Simulation summary

1. Sc5ZrCo4 (P4/mmm): r²SCAN theoretical band gap 0.00 eV
2. zirconium(IV) molybdate (ZrMo2O8) (P-3m1, #164): G0W0 with spin-orbit coupling theoretical band gap 5.24 eV
3. Mo7 O56 P16 Sc1 (P-1, #2): r2SCAN+U theoretical band gap 0.99 eV
4. Ga2 Mn1 (P4/mmm, #123): PBEsol theoretical band gap 0.00 eV
5. La2 O4 Sr1 (Fd-3m, #227): G0W0 with spin-orbit coupling theoretical band gap 5.56 eV
6. Al2 Mg1 Te4 (I-4, #82): HSE06 theoretical band gap 2.93 eV
7. Ga1 Mn2 O6 Sb1 (R3, #146): r2SCANh theoretical band gap 2.54 eV
8. CuC2H4SI (P4/n, #85): DD-r2SCANH with spin-orbit coupling theoretical band gap 3.51 eV